{"compound": "bare (100) face of copper", "system": "reaction HfCp(NMe2)3 → Hf(NMe2)3* + C5H5* (HfCp(NMe2)3 = (cyclopentadienyl)tris(dimethylamido)hafnium), surface cell area 1.01 nm², p = 10 Pa", "method": "transition-state theory on rev-vdW-DF2//r2SCAN+rVV10", "remark": "this method missed its lab check on sticking probabilities; a higher saddle may lie on the way; with estimated vibrations", "log10 of the reverse rate constant in s⁻¹ (250 °C)": 0.3}
{"compound": "bare (110) face of tungsten", "system": "reaction [C6H5FN]* + MoCl5 → Cl* + [C6H5FN]MoCl4* at a full inhibitor layer of FC6H4NH2 (bound by FC6H4NH2 → C6H5NF* + ½ H2; 2.7 per nm²), 1.48 nm² periodic slab model", "method": "r2SCAN+rVV10", "remark": "not checked against measurements; from a constrained structure, not a true saddle; the adsorbed precursor is ionized, so this holds only at about one per cell", "activation barrier (from the adsorbed state) [eV]": 0.81}
{"compound": "non-crystalline Si3N4 with 4.3 surface NH2 and 4.3 surface NH per square nanometer", "system": "reaction [C8H17O3P]H* + Hf(NMe2)4 → [C8H17O3P]Hf(NMe2)3* + HNMe2 (Hf(NMe2)4 = tetrakis(dimethylamido)hafnium) at a full inhibitor layer of octylphosphonic acid (bound by OctPO3H2 + NH2* → PC8H18O3* + NH3; 4.3 per nm²), less one molecule per cell,, 1.16 nm² periodic slab model", "method": "r2SCAN+rVV10", "remark": "not checked against measurements; from a constrained structure, not a true saddle; its edge-sharing tetrahedra may be unusually reactive; one patch of a glass that a learned potential made; the reference layer relaxed to a lower form; the slab has a lower form", "transition-state energy (relative to the separated reactants) [eV]": 0.47, "activation barrier (from the adsorbed state) [eV]": 1.14}
{"compound": "HfO2 (amorphous, bare surface)", "system": "reaction HfCp(NMe2)3 → Hf(C5H5)(NMe2)2* + NMe2* (HfCp(NMe2)3 = (cyclopentadienyl)tris(dimethylamido)hafnium), surface cell area 1.19 nm², p = 10 Pa", "method": "transition-state theory on optB88-vdW//r2SCAN+rVV10", "remark": "r2SCAN+rVV10 missed its lab check on sticking probabilities; one patch of a glass that a learned potential made", "log10 of the reverse rate constant in s⁻¹ (250 °C)": 0.0, "log10 of the reaction probability per collision (250 °C)": 0.0}
{"compound": "TiN(111) slab with F adatoms filling all the positions that would continue the N sublattice", "system": "bis(ethylcyclopentadienyl)ruthenium adsorbed, 0.93 nm² periodic slab model", "method": "RPBE//r2SCAN+rVV10", "remark": "not checked against measurements", "molecular adsorption energy (negative if bound) [eV]": 0.22}
{"compound": "amorphous SiO2 with 4.1 OH per nm²", "system": "reaction RuCpEt(CO)2 → Ru(C5H5)Et(CO)* + CO (RuCpEt(CO)2 = dicarbonyl(cyclopentadienyl)(ethyl)ruthenium) at a full inhibitor layer of acetic acid (bound by AcOH + OH* → C2H3O2* + H2O; 3.4 per nm²), 1.45 nm² cell", "method": "HSE06-D3(BJ)//r2SCAN+rVV10", "remark": "not checked against measurements; one patch of a glass that a learned potential made; the slab has a lower form", "reaction energy (from the separated reactants to the adsorbed products) [eV]": 1.38}
{"compound": "hydroxylated monoclinic ZrO2 (-111) surface, 4.5 bridging OH/nm², with the reaction product of O-H* + MoOF4 → O-MoOF3* + HF", "system": "reaction MoOF3* + H2 → MoHF3(OH)*, 1.33 nm² periodic slab model", "method": "optB88-vdW//r2SCAN+rVV10", "remark": "not checked against measurements; includes a rearrangement of the surface", "activation barrier (from the adsorbed state) [eV]": 1.51}
{"compound": "wurtzite CoO(0001) with 5.7 bridging OH per nm² (a model of cobalt's native oxide)", "system": "tricarbonyl(trimethylenemethane)ruthenium adsorbed on a full inhibitor layer of butanethiol (bound by BuSH + OH* → C4H9S* + H2O; 5.7 per nm²), 1.40 nm² cell, gas at 10 Pa", "method": "transition-state theory on r2SCAN+rVV10", "remark": "not checked against measurements; with estimated vibrations", "log10 of the equilibrium fractional coverage by the intact molecule, ignoring reactions (250 °C)": -10.8}
{"compound": "amorphous Al2O3 with 7.2 OH per nm²", "system": "reaction MoCl5 → MoCl4* + Cl* at a full inhibitor layer of 1,2-ethanedithiol (bound by ethanedithiol + OH* → C2H5S2* + H2O; 2.7 per nm²), 1.11 nm² cell", "method": "optB88-vdW//r2SCAN+rVV10", "remark": "not checked against measurements; one patch of a glass that a learned potential made; the slab has a lower form", "reaction energy (from the separated reactants to the adsorbed products) [eV]": -0.53}
{"compound": "bare (111) face of rhodium", "system": "reaction Ru(EtCp)2 → C14H17Ru* + H* (by C-H scission; Ru(EtCp)2 = bis(ethylcyclopentadienyl)ruthenium) at a full inhibitor layer of (dimethylamino)trimethylsilane (bound by SiMe3(NMe2) → SiC5H14N* + ½ H2; 2.0 per nm²), surface cell area 0.99 nm², p = 10 Pa", "method": "transition-state theory on rev-vdW-DF2//r2SCAN+rVV10", "remark": "not checked against measurements; its electronic state is in doubt; r2SCAN+rVV10's magnetism here may be an artefact; with estimated vibrations", "log10 of the reverse rate constant in s⁻¹ (250 °C)": 6.7, "log10 of the reaction probability per collision (250 °C)": -5.5}
{"compound": "disordered RuO2 layer on Ru(0001), with 3.8 OH per nm² (a model of ruthenium's native oxide)", "system": "reaction Ru(EtCp)2 → Ru(EtCp)* + EtCp* (Ru(EtCp)2 = bis(ethylcyclopentadienyl)ruthenium), surface cell area 1.57 nm², p = 10 Pa", "method": "transition-state theory on optB88-vdW//r2SCAN+rVV10", "remark": "r2SCAN+rVV10 missed its lab check on sticking probabilities; a lower path may exist; its electronic state is in doubt; one patch of a glass that a learned potential made; the saddle covers only part of the step; with estimated vibrations", "log10 of the rate constant of the reaction from the adsorbed state in s⁻¹ (250 °C)": -2.5}
{"compound": "bare (0001) face of ruthenium", "system": "(1-ethyl-1,4-cyclohexadiene)(ethylbenzene)ruthenium adsorbed on a full inhibitor layer of (dimethylamino)trimethylsilane (bound by SiMe3(NMe2) → SiC5H14N* + ½ H2; 1.9 per nm²), 1.57 nm² periodic slab model", "method": "r2SCAN+rVV10", "remark": "not checked against measurements", "molecular adsorption energy (negative if bound) [eV]": -0.78}
{"compound": "bare tetragonal W2N(001), of the β-Mo2N type", "system": "MoCl5 adsorbed, 1.46 nm² cell", "method": "r2SCAN+rVV10", "remark": "the slab has a lower form", "change in the cell's dipole moment on adsorption (positive if its positive end points outward) [e Å]": -0.86, "change in work function on adsorption [eV]": 1.06, "zero-point correction to the adsorption energy [eV]": 0.05, "harmonic entropy of adsorption (250 °C, 1 bar) [J/(mol K)]": -224}
{"compound": "H-passivated Ge(100)-2×1 with each dimer atom bonded to one H", "system": "reaction Ge-H* + MoOCl4 → Ge-(MoOCl4·H)*, surface cell area 1.28 nm², p = 10 Pa", "method": "transition-state theory on optB88-vdW//r2SCAN+rVV10", "remark": "r2SCAN+rVV10 missed its lab check on sticking probabilities; a higher saddle may lie on the way; an electron probably moves on adsorption; the product can fall back, so it assumes a further step that takes 1 s; with estimated vibrations", "log10 of the net rate per site in s⁻¹, ignoring competing reactions (150 °C)": -10.8, "log10 of the net rate per site in s⁻¹, ignoring competing reactions (250 °C)": -10.9, "log10 of the net rate per site in s⁻¹, ignoring competing reactions (350 °C)": -11.3, "log10 of the net rate per site in s⁻¹, ignoring competing reactions (450 °C)": -11.6}
{"compound": "bare (110) face of molybdenum", "system": "reaction [C4H9O3P]H* + MoF6 → [C4H9O3P]MoF5* + HF at a full inhibitor layer of butylphosphonic acid (bound by BuPO3H2 → PC4H10O3* + ½ H2; 5.9 per nm²), less one molecule per cell,, surface cell area 1.54 nm², p = 10 Pa", "method": "transition-state theory on rev-vdW-DF2//r2SCAN+rVV10", "remark": "not checked against measurements; each molecule is taken to wait as the bound ion; from a constrained structure, not a true saddle; the reference layer relaxed to a lower form; the top may be a constrained point on the way into the layer; with estimated vibrations", "log10 of the reaction probability per collision (400 °C)": -3.9}
{"compound": "Mo native oxide, modeled as a-MoO3 with 4.1 OH/nm²", "system": "reaction [C2H5O]* + Ru(EtCp)2 → EtCp* + [C2H5O]Ru(EtCp) (Ru(EtCp)2 = bis(ethylcyclopentadienyl)ruthenium) at a full inhibitor layer of ethanol (bound by EtOH + OH* → C2H5O* + H2O; 3.4 per nm²), less one molecule per cell,, surface cell area 1.46 nm², p = 10 Pa", "method": "transition-state theory on HSE06-D3(BJ)//r2SCAN+rVV10", "remark": "not checked against measurements; no saddle was found; one patch of a glass that a learned potential made; the adsorbed precursor is ionized, so this holds only at about one per cell; the products lie above the transition state; with estimated vibrations", "log10 of the net rate per site in s⁻¹, ignoring competing reactions (150 °C)": -25.2, "log10 of the net rate per site in s⁻¹, ignoring competing reactions (250 °C)": -19.6, "log10 of the net rate per site in s⁻¹, ignoring competing reactions (350 °C)": -15.9}
{"compound": "bare CoSi2(111), ending in a Si-Co-Si trilayer", "system": "reaction MoO2Cl2 → MoO2Cl* + Cl* at a full inhibitor layer of (dimethylamino)trimethylsilane (bound by SiMe3(NMe2) → SiC5H14N* + H*; 2.7 per nm²), less one molecule per cell,, 1.10 nm² cell, gas at 10 Pa", "method": "transition-state theory on r2SCAN+rVV10", "remark": "not checked against measurements; from a constrained structure, not a true saddle; the product can fall back, so it assumes a further step that takes 1 s; with estimated vibrations", "log10 of the net rate per site in s⁻¹, ignoring competing reactions (250 °C)": 4.2, "log10 of the net rate per site in s⁻¹, ignoring competing reactions (400 °C)": 3.9, "log10 of the net rate per site in s⁻¹, ignoring competing reactions (550 °C)": 3.5}
{"compound": "H-passivated Si(100)-2×1 with each dimer atom bonded to one H", "system": "reaction MoO2(acac)2 → MoC10H14O5* + O* (MoO2(acac)2 = bis(acetylacetonato)dioxomolybdenum), 2.36 nm² periodic slab model", "method": "rev-vdW-DF2//r2SCAN+rVV10", "remark": "not checked against measurements; other bonds change too", "reaction energy (from the separated reactants to the adsorbed products) [eV]": -1.45}
{"compound": "bare Ta(110)", "system": "reaction HfCl4 → HfCl3* + Cl* at a full inhibitor layer of aniline (bound by aniline → C6H6N* + ½ H2; 2.4 per nm²), 1.23 nm² cell", "method": "rev-vdW-DF2//r2SCAN+rVV10", "remark": "not checked against measurements", "reaction energy (from the separated reactants to the adsorbed products) [eV]": -0.62}